{"compound": "free monolayer of h-BN", "system": "recoil ejection of B from the surface, kick along the outward normal to the B atom, which has 3 B-N bonds to the surface and is outermost, 4.06 nm² cell at 0 K", "method": "PBEsol on r2SCAN geometries", "remark": "not checked against measurements", "energy required to fully detach neutral B without re-optimisation of any atomic positions [eV]": 17.41}
{"compound": "wz-ZnO(10-10) surface, modified from bare by replacing O with 2 F (4.5 nm⁻²)", "system": "recoil ejection of ZnF from the surface, kick along the outward normal to the group ZnF as a whole with ligands that it shared with its neighbours, which has 1 Zn-O, 4 Zn-F and 1 F-Zn bonds to the surface and whose Zn lies 0.88 Å below the highest atom, 1.34 nm² cell at 0 K", "method": "r2SCAN+rVV10 on r2SCAN geometries", "remark": "not checked against measurements", "ΔE for removal of neutral ZnF to infinity (all atoms frozen) [eV]": 8.63}
{"compound": "reconstructed OH-terminated amorphous Al2O3 surface with 0.9 HF/nm² added", "system": "recoil ejection of AlF(OH) from the surface, kick along the outward normal to the group AlF(OH) as a whole, which has 2 Al-O bonds to the surface and whose Al lies 2.05 Å below the highest atom, 1.11 nm² cell at 0 K", "method": "HSE06 on r2SCAN geometries", "remark": "not checked against measurements; a learned potential made the glass", "ΔE for removal of neutral AlF(OH) to infinity (all atoms frozen) [eV]": 8.61}
{"compound": "HCl/Ge(100) at a coverage of 4.7 HCl per nm² (starting from the clean p(2×2) buckled-dimer surface)", "system": "recoil ejection of Cl from the surface, kick along the outward normal to the Cl atom, which has 1 Cl-Ge bond to the surface and is outermost, 1.28 nm² cell at 0 K", "method": "r2SCAN+rVV10 on r2SCAN geometries", "remark": "the same calculation in r2SCAN missed its lab check on differences between elements' cohesive energies", "energy required to fully detach neutral Cl without re-optimisation of any atomic positions [eV]": 3.80}
{"compound": "clean rutile TiO2(110) surface", "system": "recoil ejection of Ti from the surface, kick along the outward normal to the Ti atom, which has 5 Ti-O bonds to the surface and lies 1.44 Å below the highest atom, 1.15 nm² cell at 0 K", "method": "r2SCAN", "remark": "not checked against measurements; the free atom's calculated spin isn't the real one's", "energy required to fully detach neutral Ti without re-optimisation of any atomic positions [eV]": 20.88}
{"compound": "rearranged form of bare monoclinic HfO2(001), then modified (O replaced by 2 Br: 0.9 per nm²)", "system": "recoil ejection of HfBr from the surface, kick along the outward normal to the group HfBr as a whole with ligands that it shared with its neighbours, which has 5 Hf-O and 2 Br-Hf bonds to the surface and whose Hf lies 1.92 Å below the highest atom, 1.06 nm² cell at 0 K", "method": "PBEsol on r2SCAN geometries", "remark": "not checked against measurements", "ΔE for removal of neutral HfBr to infinity (all atoms frozen) [eV]": 21.61}
{"compound": "reconstructed OH-terminated amorphous InGaZnO4 surface with 5.2 HCl/nm² added", "system": "recoil ejection of ZnCl from the surface, kick along the outward normal to the group ZnCl as a whole, which has 1 Zn-O and 2 Zn-Cl bonds to the surface and whose Zn lies 1.47 Å below the highest atom, 1.16 nm² cell at 0 K", "method": "r2SCAN", "remark": "not checked against measurements; a learned potential made the glass", "ΔE for removal of neutral ZnCl to infinity (all atoms frozen) [eV]": 6.12}
{"compound": "(100)-oriented molybdenum with 2.5 × 10¹⁴ chlorine atoms/cm² added to its bare surface", "system": "recoil ejection of Cl from the surface, kick along the outward normal to the Cl atom, which has 2 Cl-Mo bonds to the surface and is outermost, 0.79 nm² cell at 0 K", "method": "PBEsol on r2SCAN geometries", "remark": "the same calculation in r2SCAN missed its lab check on differences between elements' cohesive energies", "energy required to fully detach neutral Cl without re-optimisation of any atomic positions [eV]": 4.90}